DFT results

Calculations on an O atom (bonded to 2 In, 1 Ga and 1 Zn; 3.82 Å from the defect) at interstitial H (charge +1; as a hydroxyl; nearest metals Zn at 2.6 Å, In at 2.6 Å, In at 2.7 Å, Ga at 3.3 Å and Ga at 3.6 Å) in low-density amorphous InGaZnO4 (4.75 g/cm³) with LAK on r2SCAN geometries (remark: such values missed their lab check; a learned potential made the glass; includes a lasting rearrangement of the glass; the sign means little, as η is near 1) yield a NQCC C_Q for ¹⁷O of -2.59 MHz.

Calculations on Cl⁻-mediated splitting of WO2(OH)-OWO2OH (WO3 model cluster) at its W–O bond under aqueous conditions (1 M etchant, 3 extra explicit solvent waters, competing path to the lowest found, bond from metal to incoming group forms first) with ωB97M-V/SMD//B3LYP-D4 (remark: this method missed its lab check; the metal has fewer neighbors than in many solids, so may react far more easily than its film; the metal may hold too few waters; ωB97M-V's barriers on metals are below measured ones; forms with a further bridge, which can be much lower, were left out) yield a Gibbs energy of activation at 25 °C taken as the largest increase from the reactants or any preceding minimum of 65.2 kJ mol⁻¹.